Task: estimate the r²SCAN result for Li5Ba4B30 (P4/m).
Answer: shear modulus 138 GPa and Young's modulus E 316 GPa

Task: estimate the r2SCAN+rVV10 result for SnO (P21/c).
Answer: shear modulus 20 GPa and Young's modulus E 46 GPa

Task: estimate the r2SCAN+U result for Mn3WO6 (R3).
Answer: shear modulus 52 GPa and Young's modulus E 140 GPa

Q: What does r²SCAN give for Ruddlesden-Popper Sr2TiO4 (I4/mmm)?
A: The shear modulus is 82 GPa and the Young's modulus E is 207 GPa.

Q: What does r2SCAN+rVV10 give for CoO(OH) (Pmn21)?
A: The shear modulus is 154 GPa and the Young's modulus E is 380 GPa.

Task: estimate the r²SCAN result for ordered Ba0.8Sr0.2O (I4/m).
Answer: shear modulus 40 GPa and Young's modulus E 102 GPa

Measurements on Y2O3 (Ia-3) find a shear modulus of 65.9 GPa (ceramic, dynamic elastic sphere resonance) and a Young's modulus of 180 GPa (ceramic, 298 K, extrapolated to zero porosity).
Task: estimate the r²SCAN result for A-type Y2O3 (P-3m1).
Answer: shear modulus 52 GPa and Young's modulus E 140 GPa

Q: What does r²SCAN give for SmFe4Al8 (P1)?
A: The shear modulus is 80 GPa and the Young's modulus E is 194 GPa.

Task: estimate the r²SCAN result for NbMoMn4InSn (P4/mmm).
Answer: shear modulus 44 GPa and Young's modulus E 118 GPa

Q: What does r²SCAN give for Zr4MnBi2 (I4/mcm)?
A: The shear modulus is 48 GPa and the Young's modulus E is 118 GPa.

Q: What does r²SCAN give for TiFePd6 (P63/mmc)?
A: The shear modulus is 74 GPa and the Young's modulus E is 197 GPa.

Q: What does r²SCAN give for Zr3MnRuAlO (F-43m)?
A: The shear modulus is 92 GPa and the Young's modulus E is 230 GPa.

Q: What does r2SCAN+U give for Ti3SiO8 (P21/m)?
A: The shear modulus is 92 GPa and the Young's modulus E is 232 GPa.

As measured, VN (Fm-3m) has a shear modulus of 159 GPa (isotropic average). As measured, VN (NaCl type, Fm-3m) has a Young's modulus of 357 GPa.
Q: What does r²SCAN give for zinc-blende VN?
A: The shear modulus is 47 GPa and the Young's modulus E is 131 GPa.

Task: estimate the r²SCAN result for FeCoP (P-62m).
Answer: shear modulus 110 GPa and Young's modulus E 278 GPa

Q: What does r²SCAN give for MgGe2As2 (I41/amd)?
A: The shear modulus is 27 GPa and the Young's modulus E is 70 GPa.

Q: What does r²SCAN give for LaPdSn (P-62m)?
A: The shear modulus is 41 GPa and the Young's modulus E is 107 GPa.

Task: estimate the r2SCAN+U result for V5SiO8 (F-43m).
Answer: shear modulus 77 GPa and Young's modulus E 205 GPa

Q: What does r²SCAN give for BeMnS2 (R3m)?
A: The shear modulus is 34 GPa and the Young's modulus E is 88 GPa.

Task: estimate the r²SCAN result for La3Co4Ni11 (Cmmm).
Answer: shear modulus 53 GPa and Young's modulus E 141 GPa

Task: estimate the r2SCAN+U result for CoAlO3 (C2/m).
Answer: shear modulus 105 GPa and Young's modulus E 270 GPa

Task: estimate the r²SCAN result for ThMn3Ga2 (P6/mmm).
Answer: shear modulus 58 GPa and Young's modulus E 141 GPa

Q: What does r²SCAN give for Rb3AsTeS3 (Pnma)?
A: The shear modulus is 6 GPa and the Young's modulus E is 14 GPa.

Task: estimate the r²SCAN result for Ru2VSb (Fm-3m).
Answer: shear modulus 117 GPa and Young's modulus E 297 GPa

Q: What does r2SCAN+U give for NiInO3 (Cmcm)?
A: The shear modulus is 71 GPa and the Young's modulus E is 188 GPa.

Task: estimate the r2SCAN+rVV10 result for MgPdTe (F-43m).
Answer: shear modulus 25 GPa and Young's modulus E 68 GPa

Task: estimate the r²SCAN result for Zr5Co2Pd13 (P4/m).
Answer: shear modulus 87 GPa and Young's modulus E 225 GPa

Task: estimate the r²SCAN result for Cu10In4Ga5AlS20 (I-4).
Answer: shear modulus 33 GPa and Young's modulus E 88 GPa

Task: estimate the r²SCAN result for Co12Rh13H7 (R-3m).
Answer: shear modulus 98 GPa and Young's modulus E 257 GPa

Q: What does r²SCAN give for NaV6O15 (Cm)?
A: The shear modulus is 45 GPa and the Young's modulus E is 114 GPa.

Q: What does r²SCAN give for NaAuF2 (R-3m)?
A: The shear modulus is 11 GPa and the Young's modulus E is 32 GPa.

Q: What does r2SCAN+rVV10 give for K2Ag3AuTe3 (C2/m)?
A: The shear modulus is 8.4 GPa and the Young's modulus E is 23 GPa.